1. Hf3Ni20B6 (space group Fm-3m), Hf 4f core level, reference: hafnium, in space group 194: r2SCAN meta-GGA binding energy below the Fermi energy 14.24 eV, XPS chemical shift 0.04 eV, initial-state CLS -0.26 eV, final-state screening contribution to the chemical shift 0.30 eV
2. BaTa2O6 (space group Pbam): r2SCAN meta-GGA largest phonon frequency in the Brillouin zone 913 cm⁻¹, highest zone-centre LO frequency 851 cm⁻¹, mean phonon frequency 343 cm⁻¹, first-moment Debye temperature 658 K, largest phonon DOS gap 9 cm⁻¹, zero-point vibrational energy (ZPVE) 63.8 meV per atom
3. Sc5Sb4Te (space group I4/m): r2SCAN meta-GGA total e–ph coupling constant 0.14, relative contribution of the three lowest phonon branches to λ 7 %, critical temperature for superconductivity 0.00 K, anisotropic Tc 0.00 K, phonon-enhanced Sommerfeld coefficient 7.0 mJ/(K² mol of formula units), Fermi-level density of states g(EF) summed over spin 0.26 per eV per atom
4. Li15Ge4 (space group I-43d): r2SCAN meta-GGA bulk resistivity at room temperature 150.0 uOhm cm